First-principles data

- (10-10) Co2Mo surface (P63/mmc, no. 194), 12.0 Å thick: PBEsol work function 4.51 eV
- YSi3 (I4/mmm), Ti substituting for Y (site 2 of 2), 12.5% Ti: r2SCAN+SOC density of states within about 0.4 eV of the Fermi level 0.384 states/eV per atom